Formula, Symmetry, System, Functional, Remark, Result
the gas-phase reaction Ir(allyl)(C2H4)2 → Ir(C2H4)2 + allyl, -, -, a collision-limit estimate on CCSD(T)//PBE0-D3(BJ), not checked against measurements; the program warned about an electronic state, log10 of the upper limit to the high-pressure-limit rate constant (s⁻¹) at 400 °C -1.9
amorphous oxide of Ga and Zn in the atomic ratio 1:2, -, "O atom (bonded to 4 Zn; 3.87 Å from the defect) at an O vacancy with one H 2.1 Å away (charge +1; as H on metal; the missing O was bonded to 3 Ga; the metals nearest to the vacant site are Ga at 1.9 Å, Ga at 2.2 Å, Ga at 2.4 Å, Zn at 2.6 Å and Zn at 2.7 Å)", LAK on r2SCAN geometries, such values missed their lab check; a learned potential made the glass, nuclear quadrupole coupling constant C_Q of ¹⁷O 1.10 MHz
C on O's site with added H near the interface of amorphous Al2O3 on amorphous InGa3Zn2O8, -, 1.0 Å into the amorphous InGa3Zn2O8 from interface 1, HISS, one site in one model; a metastable level in HSE06; the glass itself may hold the carrier; the passivant doesn't stay bonded at the defect; includes a wider rearrangement of the stack; an unsure charge correction; its depth differs with its charge; the same calculation in HSE06 missed its lab check, +3/+2 CTL referenced to the VBM of amorphous InGa3Zn2O8 3.30 eV
bare Co(0001), -, "Si atom (in SiH3; bonded to 3 H, and to 3 Co of the surface) of the adsorbed product of the step SiH3(NiPr2) → SiH3* + NiPr2*, coverage 1.19 per nm²", r2SCAN+rVV10, the product may have lower forms, smallest bonded Si–H distance 1.49 angstrom; Si-H bond length (max) 1.67 angstrom; minimum adsorbate–substrate bond length d(Si–Co) 2.23 angstrom; d_max(Si–Co_surf) 2.27 angstrom; height above the topmost non-hydrogen atom of the adsorbate-free surface 1.8 angstrom
YAG (Y3Al5O12), Ia-3d, Pd dopant on an Y site, HSE06 hybrid DFT, -, "nearest-neighbour distance dNN of Pd (neighbour: O), charge -1 1.99 angstrom; Pd displacement from the ideal lattice site, charge state -1 0.98 angstrom; nearest-neighbour distance dNN of Pd (neighbour: O), charge -2 2.18 angstrom; Pd displacement from the ideal lattice site, charge state -2 0.73 angstrom; nearest-neighbour distance dNN of Pd (neighbour: O), charge -3 2.28 angstrom; Pd displacement from the ideal lattice site, charge state -3 0.69 angstrom"
bare GaN (10-10) substrate, -, "C atom (in C8H13Pt; bonded to 3 C, and to N of the surface) of reacted Pt(MeCp)Me3 (split into C8H13Pt (on Ga and N) and CH3 (on Ga)), coverage 1.01 per nm²", r2SCAN ΔSCF on r2SCAN+rVV10 geometries, "its lab check passed, but had no case like this; other products may be lower", "C 1s BE (vs. E_vac of the adsorbate-free surface, one-point calibration to experiment) 291.60 eV"
Sn segregated at the Σ5 (210)[001] symmetric tilt grain boundary in bcc W, -, one solute atom per 0.90 nm², r2SCAN meta-GGA, not checked against measurements, "E_seg^FS (substitutional site in bulk W → most stable site on either fracture surface, negative = bound) -4.16 eV"
dissociation of adsorbed Al(CH3)2Cl into adsorbed Al(CH3)Cl and CH3 on Al-terminated Al3Ta(110) with 5.7 preadsorbed I atoms per nm², -, 1.4 nm² cell, rev-vdW-DF2, the surface itself rearranges; the saddle is mainly another motion than the bond's breaking, "r(Al···C) of the scissile bond in the transition structure 1.95 angstrom; ν‡ (magnitude of the imaginary frequency, fixed slab) 16 cm^-1; net atomic Bader charges summed over the adsorbate in the transition state -0.15 e"